Task: estimate the WC result for the (100) surface of LaMnRuSi2 (space group I-4m2) (6.1 Å film).
Answer: E_vac − E_F 3.5 eV

Task: estimate the revPBE+D3(BJ) result for a (100) slab of orthorhombic InBAlAs3 (space group Imm2, no. 44) (5.7 Å slab).
Answer: E_vac − E_F 4.5 eV